* Ca2RhAl3 [R-3m]: PBEsol density of states within about 0.4 eV of the Fermi level 0.519 states/eV per atom
* ZrIr2In [P4/mmm], V_Zr (q = 0) defect, 32-atom supercell: r2SCAN density of states within about 0.4 eV of the Fermi level 0.334 states/eV per atom
* Ni5GaSe8 [I-4m2]: PBEsol density of states within about 0.4 eV of the Fermi level 0.612 states/eV per atom
* Zr5Mo [P4/mmm], Ta_Zr defect (next to 4 Mo and 9 Zr), 1 in every 20 substituted: r2SCAN+rVV10 density of states within about 0.4 eV of the Fermi level 1.369 states/eV per atom
* BaSr2FeSn2O9 [P-3m1]: PBEsol density of states within about 0.4 eV of the Fermi level 0.239 states/eV per atom, spin polarisation near the Fermi level -26.13 %, largest spin moment on one atom 3.164 μB
* Co3Ni2Si10 [I4/mmm], Zn_Si defect (site 1 of 3), Zn doping level: 10%: r2SCAN density of states within about 0.4 eV of the Fermi level 0.330 states/eV per atom
* Ba2CuO3 [Immm], Cl_O defect (next to 1 Cu), 1 in every 15 substituted: PBEsol density of states within about 0.4 eV of the Fermi level 0.171 states/eV per atom
* YZnRhGe2 [I-4m2], V_Zn (q = 0) defect, 25-atom supercell: r2SCAN density of states within about 0.4 eV of the Fermi level 0.499 states/eV per atom
* La3Pt2NiIn3 [P31m]: HISS (remark: doubtful: the average over energy may be far from the value at the Fermi level itself, and can even change the other way) density of states within about 0.4 eV of the Fermi level 0.519 states/eV per atom
* Mn16SiGe [C2/m]: PBEsol density of states within about 0.4 eV of the Fermi level 1.244 states/eV per atom, shear modulus (Hill average) 107.1 GPa, Young's modulus (Hill average) 285.2 GPa, highest zone-centre vibration of the computed cell 354.8 cm⁻¹, energy of mixing from Mn8Si and Mn8Ge in the I4/mmm structure 0.952 meV/atom, Poisson's ratio (Hill average) 0.331
* Ni2AuIn2 [P4/mbm], Pb_In defect, 1 in every 12 substituted: r2SCAN density of states within about 0.4 eV of the Fermi level 0.467 states/eV per atom
* Ti3VSi8 [C2]: r2SCAN density of states within about 0.4 eV of the Fermi level 0.344 states/eV per atom
* Hf2RhNiCu2Al2 [P-4m2], Pd substituting for Rh, 1 in 4: vdW-DF3-opt2 density of states within about 0.4 eV of the Fermi level 0.494 states/eV per atom
* MgHfAl2 [P4/mmm]: r2SCAN+SOC density of states within about 0.4 eV of the Fermi level 0.309 states/eV per atom
* VCrIrSi [F-43m]: LDA density of states within about 0.4 eV of the Fermi level 0.555 states/eV per atom
* Zr4MoIr3 [I4/mmm], Ru substituting for Ir (site 2 of 2), 1 in 12: HSE06 density of states within about 0.4 eV of the Fermi level 0.317 states/eV per atom
* La3Al2 [P4/mbm], Zr_La defect (6-fold site), 1 in every 18 substituted: rev-vdW-DF2 density of states within about 0.4 eV of the Fermi level 1.308 states/eV per atom
* D022 NbPd3 [I4/mmm], Au substituting for Pd (site 1 of 2), 1 in 27: AM05 density of states within about 0.4 eV of the Fermi level 0.519 states/eV per atom
* Ti4Pd4Zn [I4/mmm]: vdW-DF2 density of states within about 0.4 eV of the Fermi level 1.030 states/eV per atom
* ZrAuCu4 [F-43m]: r2SCAN density of states within about 0.4 eV of the Fermi level 0.430 states/eV per atom
* Sc2Co3Ga [R-3m]: HSE06 (remark: doubtful: a missing or small moment may come from starting with too little spin, or none) density of states within about 0.4 eV of the Fermi level 0.710 states/eV per atom
* Mo2Re2S5Te2Se [Pm]: r2SCAN+rVV10+SOC density of states within about 0.4 eV of the Fermi level 0.382 states/eV per atom
* V4In2CN [P-3m1], Si substituting for C, 1 in 4: LDA density of states within about 0.4 eV of the Fermi level 0.792 states/eV per atom
* Ba8SrPt4 [P-1]: r2SCAN+D3(BJ)+SOC density of states within about 0.4 eV of the Fermi level 0.652 states/eV per atom